DFT results

| Crystal | Case | Method | Remark | Bulk energy of the parent phase with respect to monoclinic P21/c bulk [meV per cation] |
|---|---|---|---|---|
| slab model of the tetragonal HfO₂ (001) surface (P42/nmc, free-standing, 6 cation layers) | indexed on a 3.6 × 3.6 × 5.2 Å cell, with 1 × (O replaced by NH) on each face per 25 Å² cell | LDA on r2SCAN+rVV10 geometries | not checked against measurements | 114.6 |
| slab model of the tetragonal Hf₀.₅Zr₀.₅O₂ (112) surface (P42/nmc, free-standing, 8 cation layers) | indexed on a 3.6 × 3.6 × 5.2 Å cell, Hf and Zr in alternate planes, with 5 H2O taken up on each face per 37 Å² cell | r2SCAN on r2SCAN+rVV10 geometries | not checked against measurements | 114.1 |
| unsupported 2-cation-layer ZrO₂ (010) slab cleaved from the antipolar Pbca phase | indexed on a 10.1 × 5.3 × 5.1 Å cell, bare | r2SCAN+rVV10 | not checked against measurements | 21.0 |